Computed values

formula & symmetry & case & functional & result \\
\hline
C & Fd-3m & complex of a vacancy and H at an interstitial site, charge -2, spin 1/2, about Cs symmetry, nucleus: C with 4 C at 1.48 to 1.55 Å, 1.48 Å from the atom with the most spin, mean of 2 alike, the lower in isotropic coupling's size of 2 such & PBEsol on HSE06 geometries & isotropic ¹³C hyperfine coupling a -10.1 MHz; axial ¹³C hyperfine coupling b (A∥ = a + 2b) 0.93 MHz; net spin on the atom (in its Voronoi cell) 0.001 electrons \\
4H-SiC & - & complex of P replacing Si and a C vacancy defect, 4H polytype, charge 0, spin 1/2, on the quasi-cubic site of C and the quasi-cubic site of Si, about Cs symmetry, nucleus: C with 4 Si at 1.87 to 1.89 Å, 1.89 Å from the atom with the most spin, mean of 2 alike & HSE06 & isotropic ¹³C hyperfine coupling a 19.5 MHz; axial ¹³C hyperfine coupling b (A∥ = a + 2b) 3.60 MHz; net spin on the atom (in its Voronoi cell) 0.039 electrons; net s spin on the atom (in its PAW sphere) 0.003 electrons; net p spin on the atom (in its PAW sphere) 0.015 electrons \\